DFT results

[r2SCAN] amorphous In-Ga-Zn oxide (In:Ga:Zn = 4:1:1), In atom (bonded to 6 O; to 5 O without the defect; 3.69 Å from the defect) at interstitial H (charge +1; as a hydroxyl; nearest metals In at 2.6 Å, In at 2.6 Å, In at 2.7 Å, In at 3.2 Å and In at 3.5 Å) (remark: such values missed their lab check, which had only other elements; a learned potential made the glass; the structure isn't a minimum in HSE06): C_Q (e²qQ/h) of ¹¹⁵In = -238 MHz, asymmetry ηQ of the quadrupole coupling tensor = 0.36